DFT results

Crystal, Space group, Case, Theory, Remark, Result
InMnGe, P4/nmm, -, PET-OMat-S (machine-learned potential), -, ΔE_f 0.00 eV/atom
TaNbC₂, Pm, -, r²SCAN, -, calculated density 11.04 g cm⁻³; mean nearest-neighbor separation 2.224 Å; unit cell dimension a 5.486 Å; unit-cell parameter b 3.161 Å; c 7.750 Å; cell angle beta (conventional cell) 90.01 °
CaZn2O3, Immm, at 10 GPa, HSE, -, unit cell dimension a 3.069 Å; unit-cell parameter b 4.147 Å; c 10.21 Å; calculated density 5.594 g cm⁻³; mean nearest-neighbor separation 2.032 Å; minimum first-shell distance around O 1.910 Å
Fe5PtPdNi, Amm2, -0.5% biaxial strain in the (001) plane, GGA-PBEsol, -, calculated band gap 0.00 eV
Ag8Pb, I4/mmm, -, GGA-PBEsol, -, average volume per atom 17.7 Å³/atom
LuHBrI, P3̄m1, P3̄m1 atomic arrangement with 15% mixed pairs, r²SCAN, doubtful: it includes the strain energy of another functional's geometry, total energy minus that of the P3̄m1 configuration in which 10% of pairs are unlike 0.792 meV atom⁻¹
Sr₃BiO₆, R3̄, +1% strain applied along the [0001] axis, GGA-PBEsol, -, ΔE vs. the undeformed cell 0.349 meV atom⁻¹; uniaxial normal stress (compression negative) 0.882 GPa
HfV₂In, P4/mmm, with the lattice vectors of HfZr₂In, PET-OMat-S (machine-learned potential), -, stiffness matrix element C11 28.01 GPa; stiffness matrix element C12 11.77 GPa; stiffness matrix element C13 19.12 GPa; stiffness matrix element C33 18.79 GPa; stiffness matrix element C44 24.92 GPa